Simulation summary

DFT (PBEsol) predicts that tetragonal TiTaCo$_{2}$Ge$_{2}$ [P4mm, no. 99] (using the TiTaV$_{2}$Ge$_{2}$ cell parameters) has an electronic DOS in a window of about ±0.2 eV centered on the Fermi energy of 0.832 states/eV per atom, a spin polarization around the Fermi energy of -18.71 % and a highest spin magnetic moment among all atomic sites of 0.187 Bohr magnetons. optB86b-vdW predicts that HfMoS3Te [P3m1] has an electronic DOS in a window of about ±0.2 eV centered on the Fermi energy of 0.212 states/eV per atom. DFT (PBEsol) predicts that orthorhombic B$_{2}$Al$_{2}$N$_{3}$As [Cmm2, no. 35] has an electronic DOS in a window of about ±0.2 eV centered on the Fermi energy of 0.130 states/eV per atom. HSEsol predicts that orthorhombic Sc$_{3}$Bi$_{2}$Se [Immm, no. 71] has an electronic DOS in a window of about ±0.2 eV centered on the Fermi energy of 0.318 states/eV per atom, an isotropic shear modulus μ (Hill approximation) of 44.71 GPa, a Young's modulus E in the Hill approximation of 112.1 GPa, an isotropic Poisson ratio (VRH) of 0.254, a polycrystalline longitudinal sound velocity of 4.305 km s⁻¹ and a S-wave velocity of the polycrystalline material of 2.474 km s⁻¹. HSE06 hybrid DFT predicts that monoclinic CsBiN [C2/m, no. 12] (remark: doubtful: it relaxed to a cell whose proportions differ from the given one's by over 8%) has an electronic DOS in a window of about ±0.2 eV centered on the Fermi energy of 0.474 states/eV per atom. DFT (PBEsol) predicts that TaVGa [Imma] (+1% biaxial strain in the (100) plane) has an electronic DOS in a window of about ±0.2 eV centered on the Fermi energy of 0.753 states/eV per atom, an E(ε) − E(0) of 2.975 meV per atom and an average in-plane stress (tensile positive) of 3.229 GPa. DFT (PBEsol) predicts that WRuRhPt [Pmmm] has an electronic DOS in a window of about ±0.2 eV centered on the Fermi energy of 0.808 states/eV per atom, a mean carrier speed at the Fermi energy of 3.719 10⁵ m/s, an isotropic shear modulus μ (Hill approximation) of 181.0 GPa, a Young's modulus E in the Hill approximation of 459.2 GPa, an isotropic Poisson ratio (VRH) of 0.269 and a polycrystalline longitudinal sound velocity of 5.798 km s⁻¹. r2SCAN meta-GGA predicts that tetragonal HfGaAl [P4/nmm, no. 129] has an electronic DOS in a window of about ±0.2 eV centered on the Fermi energy of 0.364 states/eV per atom, an intraband plasma frequency ω$_{p}$ (isotropic average) of 3.986 eV, a c-axis Drude plasma frequency of 4.356 eV, a ρ$_{0λ}$ averaged over transport directions of 17.26 10⁻¹⁶ Ω m², a basal-plane resistivity scaling figure of merit (ρ$_{0λ}$) of 18.89 10⁻¹⁶ Ω m² and an out-of-plane (c-axis) ρλ product of 14.73 10⁻¹⁶ Ω m². AM05 gives tetragonal WCo$_{3}$Al$_{2}$ [P4/mmm, no. 123] (under biaxial strain of -0.75% in the (001) plane) an electronic DOS in a window of about ±0.2 eV centered on the Fermi energy of 0.470 states/eV per atom, an E(ε) − E(0) of 1.645 meV per atom and an average in-plane stress (tensile positive) of -3.012 GPa. DFT-LDA predicts that RbMoTeO6 [P312] (+1% uniaxial strain along [0001]) has an electronic DOS in a window of about ±0.2 eV centered on the Fermi energy of 0.215 states/eV per atom. HSE06 hybrid DFT predicts that orthorhombic nickel monosilicide (NiSi) [Imma, no. 74] (using the NiAl cell parameters) has an electronic DOS in a window of about ±0.2 eV centered on the Fermi energy of 0.385 states/eV per atom and a mean carrier speed at the Fermi energy of 5.477 10⁵ m/s. DFT (PBEsol) predicts that tetragonal Rh$_{5}$Zn [P4/mmm, no. 123] (under biaxial strain of +2.4% in the (001) plane) has an electronic DOS in a window of about ±0.2 eV centered on the Fermi energy of 1.315 states/eV per atom, an E(ε) − E(0) of 16.25 meV per atom and an average in-plane stress (tensile positive) of 7.302 GPa. r2SCAN+rVV10 predicts that Ti2GeSSe5 [P3m1] has an electronic DOS in a window of about ±0.2 eV centered on the Fermi energy of 0.162 states/eV per atom. r2SCAN+SOC gives trigonal SrMn$_{2}$Bi$_{2}$ [P$\bar{3}$m1, no. 164] (remark: not the ground state) an electronic DOS in a window of about ±0.2 eV centered on the Fermi energy of 0.305 states/eV per atom, a highest spin magnetic moment among all atomic sites of 4.428 Bohr magnetons and a largest absolute orbital contribution to an atom's magnetic moment of 0.031 Bohr magnetons. DFT (PBEsol) gives CuAl [Pm-3m] (+1.6% biaxial strain in the (001) plane) an electronic DOS in a window of about ±0.2 eV centered on the Fermi energy of 0.301 states/eV per atom, a mean carrier speed at the Fermi energy of 9.029 10⁵ m/s and an average in-plane stress (tensile positive) of -1.940 GPa. DFT-LDA gives tetragonal PtCuAl$_{6}$ [P4/mmm, no. 123] an electronic DOS in a window of about ±0.2 eV centered on the Fermi energy of 0.391 states/eV per atom.